With r2SCAN meta-GGA, we obtain for InAl3AsPSb2 in Pmm2 a lattice parameter a of 4.238 Å, a b-axis lattice constant of 8.410 Å and a unit cell dimension c of 5.984 Å.
Calculations on Cd substituting for Al in MgScAlO4 in R3m (1 in 4) with r2SCAN meta-GGA (remark: doubtful: it includes the strain energy of another functional's geometry) yield an energy of substitution of 7.3 eV.
With optB88-vdW, we obtain for PtPdTe$_2$Se$_2$ in Pm (remark: without LO-TO splitting) a highest Γ-point phonon frequency of 195 cm-1.
Calculations on Ti substituting for Sc in ScGaO3 in R3c (1 in 8) with DFT (PBEsol) yield a lattice parameter a of 5.164 Å, a unit cell dimension c of 13.75 Å, a mean dopant-site bond length (CN = 6) of 2.053 Å and a relative change in mean atomic volume of -0.271 %.
With DFT (PBEsol), we obtain for W2MoSi6 in C2/m a density of states N(E) averaged over approximately E$_F$ ± 0.4 eV of 0.134 states/eV per atom.
With DFT (PBEsol), we obtain for TaMoCN in P$\bar{6}$m2 an average volume per atom of 11 Å³/atom.
With r2SCAN meta-GGA, we obtain for the Pd$_2$GeSi (100) surface in P2$_1$ (14.8 Å thick film) a density of states N(E) averaged over approximately E$_F$ ± 0.2 eV of 0.348 states/eV per atom.
Calculations on InGaSTe in Pmn2$_1$ with DFT-LDA yield a ΔH$_f$ of -0.4 eV/atom.
With DFT (PBE), we obtain for the PtNiGe$_2$ (100) surface in Pmn2$_1$ (5.5 Å thick film) a calculated bandgap energy of 0.0 eV.
Calculations on a neutral $\mathrm{S_{Si}}$ center in orthorhombic SiS$_2$ (36-site supercell) with rev-vdW-DF2 yield a calculated largest gap near E$_F$ of 1.874 eV and a calculated E$_{gap}$ (HOMO-LUMO) of 1.874 eV.
With PW91, we obtain for a $\mathrm{P_{N}}$ center in a sheet of Y$_2$BNBr$_2$ (substitution level 1/4) a density of states N(E) averaged over approximately E$_F$ ± 0.4 eV of 0.220 states/eV per atom.
With r2SCAN meta-GGA, we obtain for a sheet of BiBr3 an E$_{vac}$ − E$_{CBM}$ of 4.1 eV.
Calculations on Li$_4$I$_3$Cl in Pm$\bar{3}$m with rSCAN (remark: doubtful: it includes the strain energy of another functional's geometry) yield an excess enthalpy over a mechanical mixture of Fm$\bar{3}$m LiCl and Fm$\bar{3}$m LiI of 55.58 meV per atom.
With DFT-LDA, we obtain for W$_2$Mo in Cmme a calculated bandgap energy of 0.0 eV.
Calculations on the (0001) surface of rhombohedral Sb in R-3m (18.4 Å film) with PW91 yield a density of states N(E) averaged over approximately E$_F$ ± 0.2 eV of 0.104 states/eV per atom.
Calculations on a neutral $\mathrm{O_{i}}$ center in Re$_7$B$_3$ in P6$_3$mc (40-atom host supercell, Re-rich regime) with r2SCAN meta-GGA (remark: doubtful) yield an E$_f$ of 1.7 eV.
Calculations on the Li$_4$C$_2$PN$_3$ (110) surface in Amm2 (6.0 Å thick film) with DFT (PBEsol) yield an E$_{vac}$ − E$_{CBM}$ of 1.7 eV.
Calculations on HfSeTe in P3m1 with PW91 yield a density of states N(E) averaged over approximately E$_F$ ± 0.2 eV of 0.219 states/eV per atom and an avg. Fermi velocity v$_F$ of 4.200 10⁵ m/s.
Calculations on the Sc$_3$Al$_2$N$_5$ (100) surface in C2/m (3.5 Å thick film) with r2SCAN meta-GGA yield a surface energy γ of 2.2 J/m^2.
With DFT (PBEsol), we obtain for CsCl-type TaW a density of states N(E) averaged over approximately E$_F$ ± 0.4 eV of 0.716 states/eV per atom.
With DFT (PBEsol), we obtain for a neutral $\mathrm{V_{Mg}}$ center in MgSiO$_3$ in C2/m (relative to the pure elements, supercell of 30 atoms) an E$_f$ of 7.8 eV.
Calculations on a $\mathrm{Fe_{Si}}$ center (site 1 of 2) in LuSi$_2$NbO$_8$ in I$\bar{4}$m2 (substitution level 1/6) with DFT (PBEsol) yield an energy of substitution of 6.0 eV.
With DFT (PBE), we obtain for the FeB-type HfSi (010) surface (3.8 Å thick film) (remark: doubtful) a workfunction of 4.1 eV.
With PET-OMAD-S (machine-learned potential), we obtain for HfTaB2 in P4/mmm an average volume per atom of 13 Å³/atom.
Calculations on D022 VAl$_3$ with r2SCAN meta-GGA yield a lattice parameter a of 3.744 Å and a unit cell dimension c of 8.241 Å. In the lab, VAl3 (I4/mmm) shows a = 3.78, c = 8.322 Å (tetragonal).
Calculations on a 2D slab of HfZrSSe$_3$ in Pm (1 layer thick) with PBE+D3(BJ) yield a cleaving energy of 0.4 J/m^2.
Calculations on Sb4Te5Se in Cm with r2SCAN meta-GGA (remark: doubtful: it includes the strain energy of another functional's geometry) yield a ΔH$_f$ of -0.1 eV/atom.
With DFT (PBEsol), we obtain for the SrPd$_2$Ge$_2$ (100) surface in I4/mmm (8.7 Å thick film) a density of states N(E) averaged over approximately E$_F$ ± 0.2 eV of 0.568 states/eV per atom.
With DFT (PBEsol), we obtain for the LiGaTe$_2$ (11$\bar{2}$0) surface in R3m (4.3 Å thick film) a calculated bandgap energy of 2.2 eV. In the lab, bulk LiGaTe2 (chalcopyrite, I-42d) shows a band gap of 2.41 eV (single crystal, 298 K).
With DFT (PBE), we obtain for BiYO$_3$ in P3m1 an average volume per atom of 15 Å³/atom.
With PET-MAD-S 1.6 (machine-learned potential), we obtain for In4AlP2As3 in I-4m2 a B$_0$ of 62 GPa.
Calculations on the (101) surface of Bi2O2Se in I4/mmm (11.1 Å film) with DFT (PBEsol) yield an ionization potential (IP) of 4.6 eV. In experiments on Bi2O2Se (I4/mmm), the ionisation energy is 5.1 eV (n-type, valence band level).